r2SCAN meta-GGA gives Li2HgSiO4 [I-42m] a mass density of 5.74 g cm⁻³, an energy relative to competing phases of 22 meV atom⁻¹ and a cohesion energy of 4.59 eV atom⁻¹.
r2SCAN meta-GGA gives orthorhombic RhTaO₄ [Pnc2] a mass density of 8.70 g cm⁻³, an energy relative to competing phases of 31 meV atom⁻¹ and a cohesion energy of 6.26 eV atom⁻¹.
r2SCAN meta-GGA gives Li2W2O7 [P21/c] a mass density of 5.95 g cm⁻³, an energy relative to competing phases of 32 meV atom⁻¹ and a cohesion energy of 5.90 eV atom⁻¹.
r2SCAN meta-GGA predicts that monoclinic aluminum telluride [Cc] has a mass density of 4.44 g cm⁻³, an energy relative to competing phases of 17 meV atom⁻¹ and a cohesion energy of 3.34 eV atom⁻¹. In the lab, Al2Te3 (phase not stated) shows a density of 4.54 g/cm³ and a cohesive energy of 3.36 eV per atom (heats of formation).
r2SCAN+rVV10 gives Cs2HgSnS4 [P-1] a mass density of 4.44 g cm⁻³, an energy relative to competing phases of 61 meV atom⁻¹ and a cohesion energy of 3.13 eV atom⁻¹.
r2SCAN meta-GGA predicts that monoclinic Li₃AlHfO₅ [Cm] has a mass density of 5.56 g cm⁻³ and a cohesion energy of 5.84 eV atom⁻¹.
r2SCAN+D4 predicts that hexagonal AlTe₂ [P6₃mc] has a mass density of 5.41 g cm⁻³, an energy relative to competing phases of 168 meV atom⁻¹ and a Fermi-level density of states of 0.52 per eV per atom.
r2SCAN meta-GGA predicts that ScFe2Si2 [I4/mmm] has a mass density of 4.92 g cm⁻³, an energy relative to competing phases of 30 meV atom⁻¹, a cohesion energy of 5.08 eV atom⁻¹ and a Fermi-level density of states of 0.35 per eV per atom.
r2SCAN meta-GGA gives Au2In2Sn [P63/mmc] a mass density of 10.54 g cm⁻³, an energy relative to competing phases of 11 meV atom⁻¹, a cohesion energy of 3.21 eV atom⁻¹ and a Fermi-level density of states of 0.35 per eV per atom.
r2SCAN+rVV10 gives orthorhombic AgMg₂ZnGaTe₅ [C222₁] a mass density of 4.99 g cm⁻³ and a cohesion energy of 3.02 eV atom⁻¹.
r2SCAN+rVV10 predicts that hexagonal Cs₂PbC₁₄Bi₆ [P6̄] has a mass density of 5.97 g cm⁻³, an energy relative to competing phases of 56 meV atom⁻¹, a cohesion energy of 5.61 eV atom⁻¹ and a Fermi-level density of states of 0.26 per eV per atom.
r2SCAN meta-GGA gives orthorhombic Ca₂Ni₂O₅ [Pbam] a mass density of 4.66 g cm⁻³, an energy relative to competing phases of 78 meV atom⁻¹, a cohesion energy of 5.06 eV atom⁻¹ and a Fermi-level density of states of 0.13 per eV per atom.